DFT results

[GGA-PBE] TaNbC in P2/m (remark: doubtful: it includes the strain energy of another functional's geometry): formation enthalpy = -0.6 eV/atom
[GGA-PBEsol] Na2PO8F in P3: ρ_calc = 1.716 g/cm³, mean nearest-neighbor separation = 1.595 angstrom, cell length a = 6.246 angstrom, c-axis length = 6.413 angstrom, ⟨d_NN⟩ (F site, 4-fold coordination) = 2.449 angstrom
[r²SCAN] Sc2GaAlO6 in P-6m2: electron band mass = 0.59 m_e
[GGA-PBE] Sr2TiTaO6 in P4/mmm, +1.5% shear strain between [110] and [001]: electronic DOS in a window of about ±0.2 eV centered on the Fermi energy = 0.221 states/eV per atom, strain energy = 0.739 meV per atom, τ_shear = 1.230 GPa